First-principles data

C12H12N2Te2 (P-1, No. 2) was studied in TASK, where its mean electron mass equals 1.45 m_e.

Within LDA, C14H6Br2O2 (P-1, No. 2) (P = 6 GPa) (remark: doubtful) is found to have a mean electron mass of 1.69 m_e.

Cs1 Pb1 Sb1 (P63mc, No. 186) was studied in optPBE-vdW, where its mean electron mass equals 0.35 m_e.

Within PBEsol, IrAsF6 (R-3) is found to have a mean electron mass of 0.91 m_e.

Within rVV10, CBr3F3Ge (C2/m) (at 3 GPa) is found to have a mean electron mass of 1.39 m_e.

Within HSE06+D3(BJ), C6H2B2Cl2O4 (P-1) (at 4 GPa) is found to have a mean electron mass of 1.21 m_e.

O2 Se1 (C2/c, No. 15) was studied in rMS-RPBEl, where its mean electron mass equals 0.69 m_e.

Ba1 O9 Si4 (C2, No. 5) was studied in HISS, where its mean electron mass equals 0.78 m_e.

B1 Te1 (Fmm2, No. 42) (sheared by +1.12% between the [010] and [100] axes) was studied in TASK (remark: doubtful), where its mean electron mass equals 0.37 m_e.

Within HLE17, Hg1 S4 Sn1 Zn2 (I-42m, No. 121) is found to have a mean electron mass of 1.26 m_e.

Within r²SCAN, ordered MgS0.5Se0.25Te0.25 (P3m1, No. 156) is found to have a mean electron mass of 0.28 m_e.

ordered Cd0.5Zn0.5Te (Pna21, No. 33) (-2.4% uniaxial deformation along [001]) was studied in r²SCAN, where its mean electron mass equals 0.10 m_e.

C31H19N3 (Cc, No. 9) (-1.5% biaxial (001) strain at constant perpendicular cell length) was studied in rVV10, where its mean electron mass equals 5.79 m_e.

Within PBEsol, Be1 Hg3 S4 (P-43m, No. 215) ((001) plane strained biaxially by +2.4%) is found to have a mean electron mass of 0.08 m_e.

ordered Mg0.5Cd0.5PbO2 (Pmm2, No. 25) (in the MgCdSn2O4 lattice) was studied in TASK, where its mean electron mass equals 0.54 m_e.

HfTiFe3Sb2 (R3m) was studied in LDA (remark: doubtful), where its mean electron mass equals 2.37 m_e.